Calculated properties

We ran r2SCAN on anatase titanium dioxide [#141] (started as C2/c) and found that its calculated direct band gap is 3.038 eV. Experiment gives it a smallest direct gap of 3.5 eV (anatase).